1. RbAu3S2 (C2/m): PBE mean distance from the Rb site to its 9 nearest neighbours 3.637 Å